DFT results

Task: estimate the GGA-PBE result for ordered CoGe0.25Si0.75 [P2_1, no. 4] (at 2.5 GPa).
Answer: density of electronic states g(E) within roughly 0.4 eV on either side of the Fermi level 0.387 states/eV per atom

Task: estimate the PET-OMAD-S (machine-learned potential) result for Al1 B1 N2 [P3m1, no. 156] (under biaxial strain of -3% in the (0001) plane).
Answer: total energy per atom referenced to zero strain 28.99 meV per atom and average in-plane normal stress (+ tensile, − compressive) -20.00 GPa

Task: estimate the r²SCAN result for WTiO4 [Cmmm] (+3.6% uniaxial strain along [100]).
Answer: density of electronic states g(E) within roughly 0.2 eV on either side of the Fermi level 0.636 states/eV per atom

Task: estimate the GGA-PBEsol result for Ge1 Mg1 O6 Sc2 [P2_1/c, no. 14] (at 10 GPa).
Answer: orientationally averaged effective hole mass (harmonic average) 1.225 m_e

Q: What does GGA-PBE give for Hf1 O6 Sr2 Zr1 [P4/mcc, no. 124]?
A: The average volume per atom is 14 A^3/atom.

Task: estimate the PBE+U result for ordered Hf0.25Ti0.75O2 [Cmmm, no. 65] (under biaxial strain of +4.5% in the (010) plane).
Answer: orientationally averaged effective hole mass (harmonic average) 2.216 m_e

Task: estimate the DFT-LDA result for Ge1 Nb1 Si1 Zr1 [Pmm2, no. 25].
Answer: density of electronic states g(E) within roughly 0.2 eV on either side of the Fermi level 0.480 states/eV per atom

Q: What does GGA-PBE give for BiRuO3 [R3c] (+0.8% biaxial strain in the (0001) plane)?
A: The density of electronic states g(E) within roughly 0.2 eV on either side of the Fermi level is 0.703 states/eV per atom, the total energy per atom referenced to zero strain is 1.431 meV per atom and the average in-plane normal stress (+ tensile, − compressive) is 2.534 GPa.